First-principles data

[GGA-PBE] TiGa3O6 (R3, No. 146): magnetic moment per atom = 0.1 μB per atom
[MS2] TaCrN2 (P-6m2, No. 187): magnetic moment per atom = 0.2 μB per atom
[GGA-PBEsol] NiCu (P-6m2), (11-20) surface, 7.4 Å film (remark: doubtful): magnetic moment per atom = 0.2 μB per atom
[PBE+D3(BJ)] HfZrVSe6 (P3m1, No. 156): magnetic moment per atom = 0.2 μB per atom
[r2SCAN+D3(BJ)] HfVO4 (Cmmm, No. 65), (010) facet, 13.2 Å film: magnetic moment per atom = 0.2 μB per atom
[DFT-LDA] VCl3 (R-3): magnetic moment per atom = 0.5 μB per atom
[r2SCAN+rVV10] O3-type sodium thiochromite (R-3m, No. 166), (11-20) facet, 8.8 Å film: magnetic moment per atom = 0.8 μB per atom
[GGA-PBEsol] TaMnGe4 (C2/m, No. 12), (100) facet, 4.1 Å film: magnetic moment per atom = 0.5 μB per atom